Simulation summary

Task: estimate the hybrid DFT (HSE06) result for interstitial H in a non-crystalline In-Al-Zn mixed oxide (In:Al:Zn = 3:1:2 by moles of metal) (averaged across sites) (remark: a learned potential made the glass; probably too shallow; leaves out levels buried in the valence band, so may be too shallow).
Answer: filled Kohn-Sham level of H relative to the conduction band minimum (charge -1) -1.91 eV